{"compound": "Au4Cu2ZrPbTe8", "space_group": "Amm2", "method": "r2SCAN", "electronic density of states near the Fermi level (within about 0.4 eV) [states/eV per atom]": 0.524, "mixing energy relative to Au2CuPbTe4 and Au2CuZrTe4 in the I-42m structure [meV/atom]": 0.616}
{"compound": "In6As5Sb", "space_group": "P-1", "system": "Ge substituting for As (site 2 of 3), 1 in 10", "method": "r²SCAN+D3(BJ)", "electronic density of states near the Fermi level (within about 0.4 eV) [states/eV per atom]": 0.460}
{"compound": "Ti5In6", "space_group": "C2/m", "method": "HSE06", "electronic density of states near the Fermi level (within about 0.4 eV) [states/eV per atom]": 0.483}
{"compound": "LiCo6Ge6", "space_group": "P-31m", "method": "HSE06", "electronic density of states near the Fermi level (within about 0.4 eV) [states/eV per atom]": 0.249}
{"compound": "Cu3AsSe4", "space_group": "P-43m", "system": "P substituting for Se, 12.5% P", "method": "r²SCAN+D4", "electronic density of states near the Fermi level (within about 0.4 eV) [states/eV per atom]": 0.436}
{"compound": "Ti2BN", "space_group": "Cmcm", "method": "N12", "electronic density of states near the Fermi level (within about 0.4 eV) [states/eV per atom]": 0.410}
{"compound": "Ti4TaV3C4", "space_group": "R3m", "method": "r2SCAN", "electronic density of states near the Fermi level (within about 0.4 eV) [states/eV per atom]": 0.749}
{"compound": "Sc4Pt2AgCu", "space_group": "R-3m", "system": "neutral Sc on the Pt site (Sc_Pt), 32-atom cell", "method": "BEEF-vdW", "electronic density of states near the Fermi level (within about 0.4 eV) [states/eV per atom]": 0.866}
{"compound": "A15 Mo3Sn", "space_group": "Pm-3n", "system": "Pt substituting for Mo, 1 in 24", "method": "r²SCAN+D3(BJ)-ATM+SOC", "electronic density of states near the Fermi level (within about 0.4 eV) [states/eV per atom]": 0.595}
{"compound": "MgSc3Ru2", "space_group": "P4/mmm", "system": "Pt substitutional on Ru (Pt_Ru), 1 in 8", "method": "PBEsol", "electronic density of states near the Fermi level (within about 0.4 eV) [states/eV per atom]": 0.533}
{"compound": "ZrFe3Ge2", "space_group": "P6_3/mmc", "system": "Ru substitutional on Fe (Ru_Fe) (14-fold site), 1 in 18", "method": "r2SCAN", "electronic density of states near the Fermi level (within about 0.4 eV) [states/eV per atom]": 0.642, "DOS spin polarization near E_F [%]": -13.42, "cell spin magnetic moment [μB]": 38.29, "maximum atom-resolved spin moment [μB]": 2.858}
{"compound": "Cu3AlS4", "space_group": "I-42m", "system": "Cl substituting for S, 1 in 16", "method": "r2SCAN", "electronic density of states near the Fermi level (within about 0.4 eV) [states/eV per atom]": 0.593}